| formula | space group | theory | result | observed |
|---|---|---|---|---|
| Au6Ca2Ge | P-3m1 | r2SCAN | imaginary part of the dielectric constant due to interband transitions at 3 eV 6.8; imaginary part of the dielectric constant due to interband transitions at 5 eV 5.5 | - |
| CaF8Li2Pb | I-4 | r2SCAN | average atomic basin volume of lithium from Bader analysis 3.1 Å3; average atomic basin volume of calcium from Bader analysis 11.1 Å3; average atomic basin volume of lead from Bader analysis 11.8 Å3; average atomic basin volume of fluorine from Bader analysis 14.0 Å3 | - |
| La15ScY4 | P4/mmm | r2SCAN | incompressibility 26 GPa | - |
| Ba2GePt8 | Amm2 | r2SCAN | shortest Pt–Ge bond length 2.40 Å; nearest-neighbour spacing d(Pt–Pt) 2.67 Å; shortest Ba–Pt bond length 3.16 Å | - |
| SrRuSb2 | P4/nmm | r²SCAN+rVV10 | absorption cross section per unit volume of a small sphere in water from 400 to 700 nm 21 μm²/μm³; absorption cross section per unit volume of a small sphere in water from 700 to 1350 nm 5.2 μm²/μm³ | - |
| C28H24Cl2CuN16O8 | P-1 | r²SCAN+rVV10 | principal EFG component Vzz at the Cu site -10.5 ×10²¹ V/m²; EFG asymmetry parameter η at the Cu site 0.14; magnitude of the Cu quadrupole coupling constant 56.0 MHz; Cu NQR frequency ν_NQR (highest line) 28.1 MHz; principal EFG component Vzz at the Cl site 0.75 ×10²¹ V/m²; EFG asymmetry parameter η at the Cl site 0.51 | - |
| Br6LiRbTc | P-31c | r²SCAN+rVV10 | Rb 4p orbital occupancy per atom 6.0; DOS-weighted average of E − E_VBM over occupied Rb 4p states -9.43 eV; Tc 4d orbital occupancy per atom 5.3; DOS-weighted average of E − E_VBM over occupied Tc 4d states -2.63 eV; Br 4p orbital occupancy per atom 5.4; DOS-weighted average of E − E_VBM over occupied Br 4p states -1.59 eV | - |
| Fe2IrRh9 | P4/mmm | r2SCAN | maximum ρλ over the transport axes 17.2 ×10⁻¹⁶ Ω m² | - |
| Br6Cs2Th | Fm-3m | r²SCAN+rVV10 | V/N 38 Å^3/atom | - |
| AcNpO5 | Immm | r2SCAN | heat of formation -3.1 eV/atom | - |
| AcRuIrGe2 | I-4m2 | r2SCAN | lightness (L*) 72; colour parameter a* -2; b* coordinate in CIELAB colour space 2; C* value in CIELAB color space 3 | - |
| Ag4AuF | P4/mmm | r2SCAN | absorption cross section per unit volume of a small sphere in water from 400 to 700 nm 41 μm²/μm³; absorption cross section per unit volume of a small sphere in water from 700 to 1350 nm 2.4 μm²/μm³ | - |
| Bi2MgSe4 | Fd-3m | r²SCAN shifted to the HSE06 gap with spin–orbit coupling | optical absorption coefficient for vertical transitions at a wavelength of 589 nm 23 per μm; maximum theoretical PV efficiency for a 0.5-micrometer-thick absorber (direct absorption only) 16.3 % | - |
| Br6Cs3Np | P21/c | HSE06 | calculated smallest valence-to-conduction band separation at the same k-point 3.83 eV | - |
| In2La5Si | Pbam | r2SCAN | energy width ΔE of the hyperbolic window 0.00 eV; mean interband ε″ (800–2500 nm) 39 | - |
| Ru4VZr5 | P4/mmm | r2SCAN | average Bader charge of Zr 1.42 e; average Bader charge of V -0.57 e; average Bader charge of Ru -1.63 e | - |
| O6U2Y | Imm2 | r²SCAN+U | ΔE_hull 15 meV per atom; ρ 9.31 g/cm^3 | - |
| AM-1 (Na2TiSi4O11·2H2O) | - | HSE06 | calculated band gap Eg 6.2 eV | - |
| FrLaO6Se2 | C2/c | r2SCAN | O 2p orbital occupancy per atom 4.8; DOS-weighted average of E − E_VBM over occupied O 2p states -2.29 eV | - |
| Co3S4 (cobalt(II,III) sulfide) | C2/m | r2SCAN | maximum ρλ over the transport axes 100 ×10⁻¹⁶ Ω m² | - |
| GeNi4P3Sr2 | P4mm | r2SCAN | bare Drude plasma energy 4.49 eV; lowest principal unscreened plasma frequency 3.18 eV; position of the lowest plasmon resonance 15.91 eV; negative of the ratio of the real to the imaginary part of the permittivity at 633 nm 0.50; total solar absorptance of an opaque surface 43 %; visible light transmittance of a 10 nm film 48 % | - |
| Ba3KS6U | R-3c | r²SCAN+rVV10 | ΔE_hull 0.0 meV per atom; cohesive energy Ec 5.08 eV/atom; ρ 4.60 g/cm^3; ΔEf with SOC -2.172 eV/atom | - |
| CdCl2-type nickelous iodide | R-3m | GW (G0W0 from r²SCAN) | calculated band gap Eg 2.2 eV | optical gap = 1.25 eV |
| Li2MgHg3 | P4/mmm | r2SCAN | imaginary part of the dielectric constant due to interband transitions at 0.5 eV 50; imaginary part of the dielectric constant due to interband transitions at 0.75 eV 30; imaginary part of the dielectric constant due to interband transitions at 1 eV 35; imaginary part of the dielectric constant due to interband transitions at 1.25 eV 25; imaginary part of the dielectric constant due to interband transitions at 1.5 eV 20; imaginary part of the dielectric constant due to interband transitions at 2 eV 14 | - |
| FrAcSe2 | R-3m | HSE06 | calculated smallest valence-to-conduction band separation at the same k-point 3.34 eV; calculated band gap with SOC 2.99 eV; calculated lowest direct bandgap including spin-orbit interaction 3.07 eV | - |
| CoZn | P4/mmm | r2SCAN | reflectivity for light of wavelength 450 nm 50 %; reflectivity for light of wavelength 550 nm 51 %; reflectivity for light of wavelength 633 nm 57 %; reflectivity for light of wavelength 650 nm 59 % | - |
| Pd12Cu3Al | P4/mmm | r2SCAN | Pd 4d projected DOS at the Fermi level (states/eV per Pd atom) 1.16; Cu 3d projected DOS at the Fermi level (states/eV per Cu atom) 0.20; Al 3p projected DOS at the Fermi level (states/eV per Al atom) 0.23 | - |
| GeInS5Ta | P-1 | r2SCAN | Ta 5d orbital occupancy per atom 3.5; S 3p orbital occupancy per atom 4.5; DOS-weighted average of E − E_VBM over occupied S 3p states -2.81 eV | - |
| Ba3InO9Zr2 | P-3m1 | r2SCAN | ωp 1.44 eV; r.m.s. Fermi speed 1.58 ×10⁵ m/s; ρ0 × λ 40.1 ×10⁻¹⁶ Ω m²; lowest Drude plasma frequency 1.36 eV; ωp,max 1.48 eV; resistivity–mean free path product along the best axis 38.8 ×10⁻¹⁶ Ω m² | - |
| SrIrF6 | C2/m | r²SCAN shifted to the HSE06 gap | n (λ = 589 nm, E at 34° to c) 1.69; refractive index at 589 nm in a direction 46° from the a axis 1.79; refractive index along the b axis at 589 nm 1.80 | - |
| GePuTe4Tl2 | P2/m | r²SCAN+rVV10 | magnitude of ms(Pu) with SOC 4.43 μB | - |
| GdGaF6 | R-3 | r2SCAN | average atomic basin volume of gadolinium from Bader analysis 15.0 Å3; average atomic basin volume of gallium from Bader analysis 6.4 Å3; average atomic basin volume of fluorine from Bader analysis 16.2 Å3 | - |